Rh1 Sb1 Se1 (P213, no. 198), (100) face by r2SCAN meta-GGA → surface energy 0.98 J/m²
Bi1 Cs1 O2 (C2/c, no. 15), (010) face by r2SCAN meta-GGA → surface energy 0.14 J/m²
Ag2 Ba2 O5 (P42/m, no. 84), (100) face by r2SCAN meta-GGA → surface energy 0.61 J/m²
Na4Sn2Si3O12 (R-3c), (01-12) surface by r2SCAN meta-GGA (remark: may be polar) → surface energy 1.22 J/m²
B8 Co1 Fe1 (P2/m, no. 10), (110) face by r2SCAN meta-GGA → surface energy 1.75 J/m²
Al1 As6 Ga3 In2 (P1, no. 1), (120) face by r2SCAN+rVV10 → surface energy 0.72 J/m²
B1 Pd3 (Cmcm, no. 63), (131) face by r2SCAN meta-GGA → surface energy 1.13 J/m²
Mg2 O4 Zr1 (C2/m, no. 12), (11-1) face by r2SCAN meta-GGA → surface energy 1.04 J/m²
N3 Ta1 Ti1 (Cmcm, no. 63), (041) face by GGA-PBEsol → surface energy 1.54 J/m²
Cu1 S3 V1 (Pmn21, no. 31), (021) face by r2SCAN meta-GGA (remark: may be polar) → surface energy 0.15 J/m²
Ba1 Pd1 Se4 Sn1 (I4/mcm, no. 140), (100) face by r2SCAN meta-GGA → surface energy 0.23 J/m²
Ca2 Cu1 Si3 (P6/mmm, no. 191), (11-21) face by r2SCAN meta-GGA → surface energy 1.14 J/m²
Mg3Zn7F20 (P2/m), (10-5) surface by r2SCAN meta-GGA → surface energy 0.63 J/m²
As2 Ca3 Se2 Zn2 (R-3m, no. 166), (10-17) face by r2SCAN+rVV10 → surface energy 0.59 J/m²
LiCuZnTe2 (R3m), (01-18) surface by r2SCAN meta-GGA → surface energy 0.24 J/m²
Bi1 Cu2 S2 Sb1 Se2 (Pmn21, no. 31), (102) face by r2SCAN+D4 → surface energy 0.44 J/m²
Ir2 Sn1 Te1 Ti2 (I-42d, no. 122), (101) face by r2SCAN meta-GGA → surface energy 1.74 J/m²
La1 N9 Ti6 (P-31m, no. 162), (0001) face by r2SCAN meta-GGA → surface energy 1.11 J/m²
tellurium hexafluoride (R-3, no. 148), (20-25) face by r2SCAN+rVV10 → surface energy 0.13 J/m²
K3 S15 Sc7 Zr3 (Cm, no. 8), (152) face by GGA-PBEsol → surface energy 0.52 J/m²
Li3Sc4O5 (P-3m1), (0001) surface by r2SCAN+rVV10 → surface energy 0.59 J/m²
Ga4 Hf12 N9 Y6 (P-1, no. 2), (010) face by r2SCAN meta-GGA → surface energy 2.04 J/m²
Al4 Fe3 (C2/m, no. 12), (001) face by r2SCAN meta-GGA → surface energy 1.97 J/m²
Ac1 Se2 (P21/c, no. 14), (111) face by r2SCAN+rVV10 → surface energy 0.72 J/m²